Computed values

| crystal | space group | theory | total magnetic moment per atom [μB per atom] |
|---|---|---|---|
| triclinic Mg2P2O7·2H2O | P1, triclinic | DFT-r2SCAN | 0.00 |